{"formula": "NiPt₃", "sg": "Pmmn", "xc": "r2SCAN meta-GGA", "orbital-resolved DOS at EF for Ni 3d (eV⁻¹ per Ni atom)": 1.24, "orbital-resolved DOS at EF for Pt 5d (eV⁻¹ per Pt atom)": 1.02}
{"formula": "Ag₂AuZn₇", "sg": "Cm", "xc": "r2SCAN meta-GGA", "orbital-resolved DOS at EF for Ag 4d (eV⁻¹ per Ag atom)": 0.035, "orbital-resolved DOS at EF for Au 5d (eV⁻¹ per Au atom)": 0.048, "orbital-resolved DOS at EF for Zn 3d (eV⁻¹ per Zn atom)": 0.005}
{"formula": "InPd₁₄Zr", "sg": "P4/mmm", "xc": "r2SCAN meta-GGA", "orbital-resolved DOS at EF for Zr 4d (eV⁻¹ per Zr atom)": 0.25, "orbital-resolved DOS at EF for Pd 4d (eV⁻¹ per Pd atom)": 0.83, "orbital-resolved DOS at EF for In 5s (eV⁻¹ per In atom)": 0.089, "orbital-resolved DOS at EF for In 5p (eV⁻¹ per In atom)": 0.29}
{"formula": "Pd₄TaZr", "sg": "Cmmm", "xc": "r2SCAN meta-GGA", "orbital-resolved DOS at EF for Zr 4d (eV⁻¹ per Zr atom)": 0.31, "orbital-resolved DOS at EF for Ta 5d (eV⁻¹ per Ta atom)": 0.67, "orbital-resolved DOS at EF for Pd 4d (eV⁻¹ per Pd atom)": 0.091}